Simulation summary

crystal & space group & system & functional & remark & result \\
\hline
solid C6H14S2Te (SMILES CC(C)S[Te]SC(C)C) & - & molecular crystal in the P$\bar{1}$ structure, primitive cell of 2 formula units & rev-vdW-DF2 & this method missed its lab check on differences between like compounds; probably too high, as the crystal has no thermal expansion or disorder & sublimation entropy ΔS$_{sub}$ at 298 K and 1 bar 217 J/(mol K) \\
wurtzite ZnO with 25% Li and 25% In on the cation sublattice & - & zero stress, single Zn$_{24}$Li$_{12}$In$_{12}$O$_{48}$ SQS, lowest-energy unconstrained switching path found, 48 f.u. reversed & r2SCAN+rVV10 & not checked against measurements & ΔE$_{sw}$ (switching barrier) 22.3 meV per formula unit \\
Ga$_2$O$_3$ with an amorphous structure & - & O atom (bonded to 3 Ga; 3.34 Å from the defect) at interstitial H (charge -1; as a hydroxyl; nearest metals Ga at 2.4 Å, Ga at 2.6 Å, Ga at 2.6 Å, Ga at 2.7 Å and Ga at 2.8 Å) & r2SCAN & such values missed their lab check; a learned potential made the glass; metals trap two of the electrons; includes a lasting rearrangement of the glass & NQCC C_Q for ¹⁷O 4.89 MHz; EFG tensor asymmetry 0.11 \\
low-density a-InGaZnO$_4$ (ρ = 5.24 g/cm³) & - & 9 O atoms (those within 4 Å of the defect) at an O vacancy (charge +2; the missing O was bonded to 1 In, 1 Ga and 1 Zn; nearest metals Zn at 1.8 Å, In at 2.3 Å, Ga at 2.5 Å, Ga at 3.5 Å and In at 4.0 Å) & r2SCAN & not checked against measurements; a learned potential made the glass; includes a lasting rearrangement of the glass; without the cell's charged background, about 0.2 eV higher per unit of positive charge & mean initial-state chemical shift in O 1s binding energy with respect to the same sites in the defect-free host 0.27 eV \\
gaseous YH(tBu)2 & - & name: bis(tert-butyl)hydridoyttrium & ωB97M-V//ωB97X-D3(BJ) & - & weight of Y-centered 5s orbitals in the rearranged anion's excess-electron orbital 34 %; weight of Y-centered 4d orbitals in the rearranged anion's excess-electron orbital 28 %; weight of H-centered 1s orbitals in the rearranged anion's excess-electron orbital 4 %; excess-electron orbital weight outside the occupied shells of the isolated atoms (rearranged anion) 28 %; root-mean-square radius of the orbital occupied by the excess electron in the rearranged anion 2.6 Å \\
V_O with added H near the a-La$_2$O$_3$/a-SiO$_2$ interface & - & in the amorphous SiO$_2$, 1.6 Å away from interface 1 & HISS & one site in one model; a nearby site is lower; a lower state of another sort isn't counted; the passivant doesn't stay bonded at the defect; its depth differs with its charge; not checked against measurements & dissociation energy for release of a free H atom, defect charge q = +1 in both initial and final states 5.07 eV \\
amorphous 3:2:1 indium-gallium-zinc oxide & - & Ga atom (neighbours O at 1.82, 1.83 and 1.88 Å; H at 1.67 Å; nearest metal Ga at 2.78 Å; 1.67 Å from the defect) at an O vacancy holding one H (charge -1; as H on metal; the missing O was bonded to 2 In and 2 Ga; nearest metals Ga at 1.7 Å, Ga at 1.9 Å, In at 2.9 Å, In at 3.4 Å and In at 3.4 Å) & r2SCAN & not checked against measurements; a learned potential made the glass; it may ionize in a larger cell; metals trap two of the electrons, and in HSE06 such forms are almost never as stable as charge +1; includes a lasting rearrangement of the glass; without the cell's charged background, about 0.2 eV higher per unit of positive charge; with the core hole its sign may differ & Ga 1s binding energy shift in the initial-state approximation, relative to the Ga mean in the pristine film 0.77 eV; change in the atom's initial-state Ga 1s binding energy on introducing the defect 0.52 eV \\
gas-phase protolysis TaH2(CH3O)Cp2 + CH3OH → TaH(CH3O)2Cp2 + H2 & - & - & PW6B95-D3(BJ)//ωB97X-D3(BJ) & the same calculation in ωB97M-V missed its lab check on transition metals' reaction enthalpies & heat of reaction ΔH at 298 K -52.7 kJ mol⁻¹ \\
Ir(CH$_2$CHCH$_2$)(CO)$_3$ on NH-precovered Ir(111) (5.6 NH/nm²) & - & A = 1.61 nm² & optB88-vdW//rev-vdW-DF2 & the same calculation in rev-vdW-DF2 missed its lab check on clean surfaces; a bond is so stretched that an adsorbate may be little more than its pieces; a ligand is bound by another atom than usual; the layer rearranges into a higher form than its reference, and a lower one may exist; an adsorbed state may be short-lived; it may split as it lands; the layer has a lower arrangement that the search missed; the search may have missed a lower arrangement of the layer & change in adsorbate binding energy from the clean surface (positive = weakened, negative = strengthened) 1.06 eV \\
gaseous RuMeCl & - & name: chloro(methyl)ruthenium & binary-encounter-Bethe (BEB) theory on G0W0 levels//ωB97X-D3(BJ) & not checked against measurements; a ground state's spin is unsure & total electron-impact ionization cross section Q$_{ion}$(70 eV) 12.9 Å²; total electron-impact ionization cross section Q$_{ion}$(100 eV) 12.4 Å²; total electron-impact ionization cross section Q$_{ion}$(200 eV) 9.82 Å²; total electron-impact ionization cross section Q$_{ion}$(500 eV) 5.76 Å²; total electron-impact ionization cross section Q$_{ion}$(1000 eV) 3.49 Å² \\
bare In$_{0.5}$Ga$_{0.5}$As (110) substrate & - & O atom (bonded to H and O, and to Ga of the surface) of intact adsorbed H2O2, at a coverage of 0.69/nm² & HSE06 ΔSCF on r2SCAN+rVV10 geometries & not checked against measurements; the alloy is an ordered stand-in; at best metastable, as a reacted form is lower; less sure, as electrons probably drifted into a level that the hole pulls down & O 1s binding energy shift relative to the O atom bonded to H and O in gas-phase H$_2$O$_2$ -2.02 eV \\
the reaction HN(CH3)2* → N(CH3)2* + H* on Al-terminated γ-TiAl(110) precovered with 17.5 Al per nm² & - & 1.37 nm² cell & harmonic transition-state theory on RPBE//rev-vdW-DF2 & - & log10 of the forward rate constant in s⁻¹ at 200 °C 5.5; log10 of the forward rate constant in s⁻¹ at 300 °C 6.9; log10 of the forward rate constant in s⁻¹ at 400 °C 7.8; log10(k$_{rev}$/s⁻¹) at 300 °C, per site at unit coverages 4.8; log10 of the fraction of gas-phase collisions with the surface that lead to reaction at 300 °C -6.6 \\
alpha-aluminum oxide & - & molybdenum at an interstitial site, charge +1, spin 1/2, about Ci symmetry, nucleus: Al with 6 O at 1.83 to 2.00 Å, 2.85 Å from the atom with the most spin, mean of 2 alike & HSE06 & the isotropic part lacks core polarization & principal ²⁷Al hyperfine coupling of smallest magnitude 3.64 MHz; intermediate-magnitude principal value of the ²⁷Al hyperfine tensor 3.99 MHz; largest-magnitude principal value of the ²⁷Al hyperfine tensor 5.49 MHz \\
amorphous SiO$_2$ surface with 4.1 OH nm⁻² & - & etch step (*O)2SiF(OH) + HCl(g) → (*O)2SiClF + H2O(g) (HCl replacing OH), starting geometry around one Si atom: Si-F bond of 1.59 Å, Si-O bonds of 1.59, 1.61 and 1.63 Å, in a cell of 1.45 nm² & ωB97M-V//r2SCAN+rVV10 with a CCSD(T) cluster correction & r2SCAN+rVV10 missed its lab check on barriers; one patch of a glass that a learned potential made; one site of one small amorphous model; the reference surface relaxed to a lower form; the surface is metastable, as it has a lower form & activation energy from the adsorbed state 1.06 eV \\
h-boron nitride & P6$_3$/mmc, No. 194 & pair made of an aluminum-on-boron substitution and a carbon-on-boron substitution, at the measured lattice, charge 0, spin 1/2, about C1 symmetry, nucleus: B with 3 N at 1.43 to 1.44 Å, 2.47 Å from the atom with the most spin & r2SCAN on HSE06 geometries & - & ¹¹B quadrupolar coupling constant C$_Q$ 3.53 MHz; net unpaired spin inside the atomic Voronoi polyhedron 0.034 electrons \\
amorphous 1:2:1 indium-gallium-zinc oxide & - & In atom (bonded to 5 O and 1 H; to 5 O without the defect; 2.29 Å from the defect) at an O vacancy holding one H (charge -1; as H on metal; the missing O was bonded to 2 In and 1 Ga; nearest metals Zn at 1.6 Å, Ga at 1.7 Å, In at 2.3 Å, In at 2.5 Å and In at 3.7 Å) & r2SCAN & not checked against measurements; a learned potential made the glass; metals trap two of the electrons, and in HSE06 such forms are almost never as stable as charge +1; without the cell's charged background, about 0.2 eV higher per unit of positive charge; with the core hole its sign may differ & In 1s binding energy shift in the initial-state approximation, relative to the In mean in the pristine film 0.02 eV; change in the atom's initial-state In 1s binding energy on introducing the defect 0.18 eV \\
interstitial H atom near the interface of a HfO$_2$ layer on Ge(001) & - & 1.4 Å into the amorphous HfO2 from interface 2, the lower (001) face of Ge against HfO2, bonded to 1 O at charge +1, bonded to 2 Hf at charge -1 & r2SCAN & one site in one model; one charge is only metastable; includes a wider rearrangement of the stack; its depth differs with its charge; the same calculation in HSE06 missed its lab check & thermodynamic transition level ε(+1/-1) relative to the Ge valence band maximum 1.78 eV \\
reaction RuCp2* → Ru(cyclo[CCHCHCHCH])(Cp)* + H* on Al/Ru-terminated RuAl(110) & - & - & optB88-vdW//rev-vdW-DF2 & the same calculation in rev-vdW-DF2 missed its lab check & transition-state energy relative to the adsorbed reactant 0.32 eV; E$_{TS}$ − E(gas-phase reactant) -0.55 eV \\
HCOOH* → CHOH* + O* on Ru(0001) with 1.9 nm⁻² of preadsorbed 1,3-cyclohexadiene & - & 1.59 nm² cell, chd: 1,3-cyclohexadiene & harmonic transition-state theory on rev-vdW-DF2 & this method missed its lab check on clean surfaces' barriers & log10 of the forward rate constant in s⁻¹ at 200 °C 5.5; log10 of the forward rate constant in s⁻¹ at 300 °C 6.7; log10 of the forward rate constant in s⁻¹ at 400 °C 7.5 \\
reaction cyclo[C(CH3)CH2CH2CHCH]* → MeCpH* + H* on Hf/N-terminated HfN(100) & - & MeCpH: 1-methylcyclopentadiene & r2SCAN+rVV10//rev-vdW-DF2 & the same calculation in rev-vdW-DF2 missed its lab check & transition-state energy relative to the adsorbed reactant 1.28 eV \\
amorphous GaZnO_x (Ga/Zn = 2/1) & - & Ga atom (bonded to 4 O; 3.73 Å from the defect) (the higher in coupling of 2 such) at an O vacancy holding one H (charge -1; as H on metal; the missing O was bonded to 3 Ga; nearest metals Ga at 1.6 Å, Ga at 1.7 Å, Ga at 2.2 Å, Zn at 3.3 Å and Ga at 3.5 Å) & LAK on r2SCAN geometries & such values missed their lab check; a learned potential made the glass; metals trap two of the electrons & ⁷¹Ga quadrupolar coupling constant C_Q 26.9 MHz \\
nitrided SiO$_2$ on Si$_{0.75}$Ge$_{0.25}$(110) pseudomorphically strained to Si & - & O atom (bonded to 2 Si at 1.55 to 1.67 Å with an angle of 151°; 1.5 Å from the defect's centre; 5.6 Å into the amorphous SiO2 from the interface) at a Si dangling bond (backed by three O) (charge +1; 5.7 Å into the amorphous SiO2 from the interface) in a stack & HSE06 & one small model of the interface & IAO atomic charge of oxygen in the electronic ground state -0.88 e \\
zinc-blende GaP & F-43m & Mg on Ga's site next to a vacancy of P, charge -3, spin 1/2, about Cs symmetry, nucleus: Ga with 4 P at 2.35 to 2.38 Å, 4.17 Å from the atom with the most spin, mean of 2 alike & DD-PBE0 on HSE06 geometries & the isotropic part lacks core polarization & isotropic hyperfine parameter a(⁶⁹Ga) 130 MHz; ⁶⁹Ga anisotropic hyperfine parameter b (A∥ = a + 2b) 6.17 MHz \\
SiO$_2$ on (001) silicon & - & O atom (bonded to 2 Si at 1.61 to 1.64 Å with an angle of 134°; 3.1 Å from the defect's centre; 0.3 Å into the amorphous SiO2 from the interface) at a Si dangling bond (backed by three O) with added OH (charge 0; 2.6 Å into the amorphous SiO2 from the interface) in a stack & PBEsol ΔSCF on HSE06 geometries & atoms' shifts narrowly missed their lab check; one small model of the interface & ΔE$_B$(O 1s) relative to the same atom in the defect-free system 0.16 eV; initial-state part of the defect-induced O 1s BE shift (same atom, with vs. without the defect) 0.21 eV; core-hole screening contribution to the O 1s shift with respect to the same atom in the absence of the defect -0.05 eV \\